Calculated properties

| Compound | Space group | System | Functional | Remark | Result |
|---|---|---|---|---|---|
| bare (110)-oriented Mo | - | loss peak (mostly the C-H stretch of CH3 bonded to C; the higher in wavenumber of 2 such) in the infrared difference spectrum (after less before, reacting groups only, field normal to the surface, 20 cm-1 line width) of the step Et* + H* → C2H6 (earlier: C2H6 dissociates at a bond to H), in-plane cell area of 1.1 nm² | r2SCAN+rVV10 | such values missed their lab check in r2SCAN+rVV10; the product may have lower forms | harmonic frequency 3039 cm⁻¹ |
| bare amorphous InGaZnO4 | - | one impact of a neutral 5 eV H atom, incident along the normal, on a line that passes 0.86 Å from O 2.0 Å below the top and 1.02 Å from Zn 2.0 Å below the top, slab at 0 K, at the moment of the greatest force on the projectile | r2SCAN+rVV10 on r2SCAN geometries | not checked against measurements; one trajectory, not a mean; a learned potential made the glass | system potential energy measured from that of the unperturbed target and the free projectile 4.30 eV |
| (001)-oriented monoclinic HfO2 after surface hydroxylation (7.6 × 10¹⁴ OH/cm² in bridging sites) | - | surface Hf atom (bonded to 6 O, and to O of the adsorbate; 1.1 Å below the adsorbate-free surface's top heavy atom) beside intact adsorbed H2O, at a coverage of 0.95/nm² | r2SCAN on r2SCAN+rVV10 geometries | - | Hf Bader charge (ground state) 2.65 e; Bader charge of Hf with the core hole (hole charge included) 2.80 e |
| β-Ga2O3 | C2/m | Fe on Ga's site next to Mg on Ga's site, charge 0, spin 2, on the Ga site with 6 O at a mean 2.00 Å and the Ga site with 6 O at a mean 2.00 Å, about C1 symmetry, nucleus: O with 3 Ga at 1.86 to 2.07 Å and 1 Fe at 2.10 Å, 2.1 Å from the atom with the most spin | r2SCAN on HSE06 geometries | in a test radical the isotropic part was over 25% off the all-electron value | Fermi contact hyperfine coupling a_iso of ¹⁷O -14.8 MHz; uniaxial hyperfine constant b of the oxygen-17 nucleus (A∥ = a + 2b) -4.60 MHz |
| (101) surface of α-cristobalite SiO2 with a single-silanol density of 4.9 nm⁻² | - | C atom (in a molecule with no bond to the surface; bonded to 3 H and Si) of intact adsorbed SiMe(OMe)3, at a coverage of 0.61/nm² | HSE06 ΔSCF on r2SCAN+rVV10 geometries | its lab check passed, but had no case like this | C 1s core ionization energy (relative to the vacuum level of the surface with no adsorbate, calibrated using one experimental peak) 290.91 eV |
| amorphous In-Zn oxide (In:Zn = 1:5) | - | O atom (bonded to 1 In and 3 Zn; 2.82 Å from the defect) at two interstitial H from a split H2 (charge 0; as one H on metal and a hydroxyl; the metals nearest to either H are Zn at 1.7 Å, Zn at 1.7 Å, Zn at 2.3 Å, Zn at 2.4 Å and Zn at 2.6 Å) | HSE06 on r2SCAN geometries | such values missed their lab check; a learned potential made the glass | ¹⁷O QCC (C_Q) 1.55 MHz |
| single Co adatom on Cu(100) with 0.25 ML Bi substituted into the top layer | - | - | PBEsol | not checked against measurements; the adatom is metastable, as it's lower once it enters or rearranges the surface; the added element's arrangement is assumed | adatom migration barrier for hopping in the most favorable direction 0.531 eV; adatom–substrate atom exchange barrier 0.118 eV |
| shorted FeCAP made of (001)-oriented Pca21 Hf0.5Zr0.5O2 and (111)-oriented, nitrogen-terminated TiN electrodes | - | t = 8 cation layers, ordered alloy, B1 TiN strain-matched to the film, abrupt monodomain model, P = 0 for cubic fluorite, 1/2 excess H per outermost cation at the top interface, P pointing from top to bottom | PBEsol with a finer k-mesh on r2SCAN+rVV10 geometries | the same calculation in HSE06 missed its lab check; an electrode reconstructed | electron injection barrier at the electrode from which the polarization points away 1.78 eV; electron injection barrier at the electrode to which the polarization points 3.94 eV; p-type Schottky barrier with polarisation pointing away from the interface 2.32 eV; hole injection barrier at the electrode to which the polarization points 0.16 eV |
| vapor-phase conversion of HfF4 to Hf((CH3)3CNH)F3 by protonolysis with (CH3)3CNH2 (byproduct HF) | - | - | collision-limit rate theory on CCSD(T)//ωB97X-D3(BJ) | the same calculation in ωB97M-V missed its lab check on rates; no saddle was found, and the real rate may be far lower | log10 of an upper bound on the high-pressure-limit rate coefficient in cm³ molecule⁻¹ s⁻¹ at 100 °C -22.8; log10 of an upper bound on the high-pressure-limit rate coefficient in cm³ molecule⁻¹ s⁻¹ at 200 °C -20.1; log10 of an upper bound on the high-pressure-limit rate coefficient in cm³ molecule⁻¹ s⁻¹ at 300 °C -18.4; log10 of an upper bound on the high-pressure-limit rate coefficient in cm³ molecule⁻¹ s⁻¹ at 400 °C -17.2 |
| gas-phase protolysis Ti(NH2)CpCl2 + NH3 → Ti(NH2)2CpCl + HCl | - | - | PW6B95-D3(BJ)//ωB97X-D3(BJ) | the same calculation in ωB97M-V missed its lab check on transition metals' reaction enthalpies | enthalpy change of the reaction at 298 K 95.8 kJ/mol |
| amorphous GaZnO_x (Ga/Zn = 1/5) | - | Ga atom (bonded to 4 O at 1.83 to 1.86 Å) (the higher in coupling of 2 such), defect-free, melt-quenched sample 4 | HSE06 on r2SCAN geometries | such values missed their lab check; a learned potential made the glass | ⁷¹Ga NMR quadrupolar coupling parameter C_Q -14.1 MHz |
| Sn on Ga's site with added H near the interface of amorphous SiO2 on β-Ga2O3(-201) | - | 2.6 Å inside β-phase Ga2O3 from interface #1 | TASK | one site in one model; a metastable level in HSE06; its depth differs with its charge; the same calculation in HSE06 missed its lab check | charge transition level (CTL) +2/+1 with the β-Ga2O3 VBM set to zero 3.04 eV |